Simulation summary

With HSE06, we obtain for N on O's site next to Si on Hf's site in HfO2 (Pca21) (in its lowest form at each charge) (remark: not checked against measurements) a V_rel (q = +3, E_F = VBM) of -1.6 Å^3, a trace of the relaxation volume tensor for q = +3, E_F at the CBM of 2.6 Å^3, a dE_f/dε_∥ ((001) biaxial strain, tension positive, charge state +3, E_F = E_VBM) of -48 meV/% and a strain derivative of the defect formation energy under uniaxial tension along [100], charge state +3, Fermi level at the VBM of -23 meV/%.

With PBEsol, we obtain for the Cr interstitial (Cr_i) in diamond cubic silicon (in the lowest-lying minimum on its diffusion path) (remark: the same calculation in r2SCAN missed its lab check) a V_rel (q = +1, E_F = VBM) of 5.0 Å^3 and a trace of the relaxation volume tensor for q = +1, E_F at the CBM of 2.0 Å^3.

Calculations on Mn substituting for Si (Mn_Si) in 3C-silicon carbide (F-43m) (minimum-energy configuration at every charge state) with r²SCAN (remark: not checked against measurements) yield a V_rel (q = +1, E_F = VBM) of 1.0 Å^3, a trace of the relaxation volume tensor for q = +1, E_F at the CBM of 0.5 Å^3, a dE_f/dε_∥ ((001) biaxial strain, tension positive, charge state +1, E_F = E_VBM) of -19 meV/% and a strain derivative of the defect formation energy under uniaxial tension along [110], charge state +1, Fermi level at the VBM of -10 meV/%.

Calculations on the H interstitial (H_i) in rock-salt magnesium oxide (minimum-energy configuration at every charge state) with HSE06 (remark: not checked against measurements) yield a V_rel (q = -1, E_F = VBM) of 11.3 Å^3, a trace of the relaxation volume tensor for q = -1, E_F at the CBM of 1.0 Å^3, a dE_f/dε_∥ ((001) biaxial strain, tension positive, charge state -1, E_F = E_VBM) of -161 meV/% and a strain derivative of the defect formation energy under uniaxial tension along [110], charge state -1, Fermi level at the VBM of -77 meV/%.

With HSE06, we obtain for an O vacancy defect complexed with Mg substituting for Al (Vac_O–Mg_Al) in α-alumina (minimum-energy configuration at every charge state) (remark: not checked against measurements) a V_rel (q = +1, E_F = VBM) of 5.6 Å^3, a trace of the relaxation volume tensor for q = +1, E_F at the CBM of 13.8 Å^3, a dE_f/dε_∥ ((001) biaxial strain, tension positive, charge state +1, E_F = E_VBM) of -73 meV/%, a strain sensitivity of the defect formation energy under [100] uniaxial tensile stress, signed minimum over orientations (q = +1, Fermi level at VBM) of -52 meV/% and a maximum strain derivative of the defect formation energy over orientations, uniaxial tension along [100], charge state +1, Fermi level at the VBM of 14 meV/%.

With HSE06, we obtain for S substituting for N (S_N) in wurtzite aluminum nitride (P63mc) (minimum-energy configuration at every charge state) (remark: not checked against measurements) a V_rel (q = +1, E_F = VBM) of 12.2 Å^3, a trace of the relaxation volume tensor for q = +1, E_F at the CBM of 19.2 Å^3, a dE_f/dε_∥ ((001) biaxial strain, tension positive, charge state +1, E_F = E_VBM) of -140 meV/% and a strain derivative of the defect formation energy under uniaxial tension along [100], charge state +1, Fermi level at the VBM of -50 meV/%.

Calculations on Cl on O's site next to interstitial O in monoclinic ZrO2 (P21/c) (in its lowest form at each charge) with DD-r2SCAN (remark: not checked against measurements) yield a V_rel (q = -2, E_F = VBM) of 12.1 Å^3 and a trace of the relaxation volume tensor for q = -2, E_F at the CBM of 11.5 Å^3.

With HSE06, we obtain for Si on Ga's site next to interstitial H in wurtzite GaN (P63mc) (in its lowest form at each charge) (remark: the pair may not be bound; not checked against measurements) a V_rel (q = +2, E_F = VBM) of 2.8 Å^3, a trace of the relaxation volume tensor for q = +2, E_F at the CBM of 15.0 Å^3, a dE_f/dε_∥ ((001) biaxial strain, tension positive, charge state +2, E_F = E_VBM) of -60 meV/%, a strain sensitivity of the defect formation energy under [100] uniaxial tensile stress, signed minimum over orientations (q = +2, Fermi level at VBM) of -23 meV/% and a maximum strain derivative of the defect formation energy over orientations, uniaxial tension along [100], charge state +2, Fermi level at the VBM of -16 meV/%.

With HSE06, we obtain for the Si interstitial (Si_i) in anatase (titanium dioxide) (in the lowest-lying minimum on its diffusion path) (remark: not checked against measurements) a V_rel (q = +4, E_F = VBM) of 14.1 Å^3 and a trace of the relaxation volume tensor for q = +4, E_F at the CBM of 13.2 Å^3.

Calculations on Zn substituting for Si (Zn_Si) in β-silicon nitride (minimum-energy configuration at every charge state) with HSE06 (remark: not checked against measurements) yield a V_rel (q = -1, E_F = VBM) of 9.1 Å^3 and a trace of the relaxation volume tensor for q = -1, E_F at the CBM of 6.9 Å^3.

With DD-r2SCAN, we obtain for Tc on Ga's site in InGaZnO4 (P2/m) (with its cations ordered, in its lowest form at each charge) (remark: not checked against measurements) a V_rel (q = 0) of 7.2 Å^3.

Calculations on a Si vacancy defect (Vac_Si) in hafnon (hafnium silicate) (minimum-energy configuration at every charge state) with r²SCAN (remark: a doubtful state; not checked against measurements) yield a V_rel (q = -4, E_F = VBM) of 6.7 Å^3, a trace of the relaxation volume tensor for q = -4, E_F at the CBM of -9.2 Å^3, a dE_f/dε_∥ ((001) biaxial strain, tension positive, charge state -4, E_F = E_VBM) of -1 meV/%, a strain sensitivity of the defect formation energy under [100] uniaxial tensile stress, signed minimum over orientations (q = -4, Fermi level at VBM) of -6 meV/% and a maximum strain derivative of the defect formation energy over orientations, uniaxial tension along [100], charge state -4, Fermi level at the VBM of 5 meV/%.

Calculations on As substituting for In (As_In) in bixbyite indium oxide (minimum-energy configuration at every charge state) with HSE06 (remark: not checked against measurements) yield a V_rel (q = +2, E_F = VBM) of -8.9 Å^3, a trace of the relaxation volume tensor for q = +2, E_F at the CBM of 3.0 Å^3, a dE_f/dε_∥ ((001) biaxial strain, tension positive, charge state +2, E_F = E_VBM) of 97 meV/%, a strain sensitivity of the defect formation energy under [110] uniaxial tensile stress, signed minimum over orientations (q = +2, Fermi level at VBM) of 0 meV/% and a maximum strain derivative of the defect formation energy over orientations, uniaxial tension along [110], charge state +2, Fermi level at the VBM of 65 meV/%.

Calculations on Ir substituting for Si (Ir_Si) in zinc-blende Si0.5Ge0.5 (F-43m) (atomically ordered alloy, global-minimum geometry for each charge state q) with HSE06 (remark: not checked against measurements) yield a V_rel (q = 0) of -0.4 Å^3, a lower bound over defect orientations of the formation energy change per unit tensile biaxial strain in the (001) plane, defect charge 0 of -36 meV/%, an upper bound over defect orientations of the formation energy change per unit tensile biaxial strain in the (001) plane, defect charge 0 of 22 meV/%, a minimum ∂E_form/∂ε over orientations, uniaxial tension along [110] with lateral relaxation, charge state 0 of -59 meV/% and a highest slope of formation energy vs. tensile strain among defect orientations, uniaxial stress along [110], charge 0 of 25 meV/%.

With HSE06, we obtain for the O interstitial complexed with the F interstitial (O_i–F_i) in diamond-cubic germanium (minimum-energy configuration at every charge state) a V_rel (q = +1, E_F = VBM) of 26.0 Å^3, a trace of the relaxation volume tensor for q = +1, E_F at the CBM of 34.2 Å^3, a min. slope of formation energy vs. (001) biaxial tensile strain across orientational variants of the defect, q = +1, E_F = VBM of -157 meV/%, an upper bound over defect orientations of the formation energy change per unit tensile biaxial strain in the (001) plane, charge +1, Fermi level at VBM of -144 meV/%, a strain sensitivity of the defect formation energy under [110] uniaxial tensile stress, signed minimum over orientations (q = +1, Fermi level at VBM) of -111 meV/% and a maximum strain derivative of the defect formation energy over orientations, uniaxial tension along [110], charge state +1, Fermi level at the VBM of -30 meV/%.

With r²SCAN, we obtain for F bound to the N vacancy in TaN (tantalum nitride) (P-62m) (nearest neighbors of F: 5 Ta) (remark: rough, from a coarse k-mesh) a V_rel of 3.8 Å^3.

With r²SCAN, we obtain for the H interstitial (H_i) in hexagonal lanthanum oxide (in the lowest-lying minimum on its diffusion path) (remark: a rival form or path lies close; not checked against measurements) a V_rel (q = +1, E_F = VBM) of 5.9 Å^3 and a trace of the relaxation volume tensor for q = +1, E_F at the CBM of 6.2 Å^3.